compound; symmetry; case; theory; remark; result
Ba2SrCaS4; #10; -; BEEF-vdW; -; "calculated width of the largest electronic gap close to EF 2.346 eV; calculated HOMO-LUMO gap 2.346 eV"
Ta2Te5Se3; Pm; -; MACE-MPA-0 (machine-learned potential); -; average volume per atom 27.3 Å^3/atom
BaBi2F12; #2; -; SCAN0; doubtful; calculated width of the largest electronic gap close to EF 5.931 eV
In3Ga2As4Sb; #160; (11-20) surface plane, thickness t = 4.2 Å; r2SCAN+rVV10; -; calculated minimum direct energy gap 1.852 eV
ScHf2NiCu2Al3; #38; (010) surface plane, thickness t = 11.1 Å; DFT-HSE06; -; density of states within about 0.2 eV of the Fermi energy 0.468 states/eV per atom
In4Sb3Se; #121; V_Se^×, 32 atoms per supercell, pure elements as reference; rMS-RPBEl; doubtful: it includes the strain energy of another functional's geometry; E_form 0.59 eV
Hf2TaMoSi2; #26; (110) surface plane, thickness t = 9.7 Å; DFT-PBEsol; -; density of states within about 0.2 eV of the Fermi energy 0.664 states/eV per atom
LiCO2; P21/c; Si substituting for C, 25% Si; DFT-PBEsol; doubtful; "cell parameter a 3.742 Å; lattice parameter b 4.987 Å; lattice parameter c 10.08 Å; relative change in volume per atom 1.951 %"
Sr3Gd4O9; R3; neutral Gd vacancy (site 4 of 4), 32-atom cell, from the pure elements; DFT-r2SCAN; doubtful: it includes the strain energy of another functional's geometry; E_form 12.11 eV
AuZnGe; #216; (110) surface plane, thickness t = 10.7 Å; DFT-PBEsol; -; WF 4.66 eV
ScBi2SbSe6; #8; 2D slab, 1L; DFT-r2SCAN; doubtful; valence band maximum below the vacuum level 5.88 eV
Li3Ta2NbCo3Al3; #44; -; DFT (LDA); doubtful: it includes the strain energy of another functional's geometry; ΔE_mix vs. F-43m LiTaCoAl and F-43m LiNbCoAl -0.384 meV atom⁻¹
CrNi5; #38; -; DFT-PBEsol; doubtful; net spin moment 0.15 μB/atom
Pd7WAl16; #69; two dopants in close proximity; DFT-PBEsol; -; density of states within about 0.4 eV of the Fermi energy 0.389 states/eV per atom
Ba2AuP; Fm-3m; -; optB86b-vdW; -; electron band mass 0.15 mₑ
Au3Al3SeS5; Cm; -; HISS; -; "polycrystalline transverse sound velocity 2.300 km/s; Debye temperature from elastic wave velocities 284.1 K"